CuNiSeS in P3m1, No. 156
functional: GGA-PBEsol
mean atomic volume: 16.6 Å3/atom

Cd4IBr5Cl2, 2D slab
functional: PBE0@PBE
remark: doubtful
CBM depth below vacuum: 3.11 eV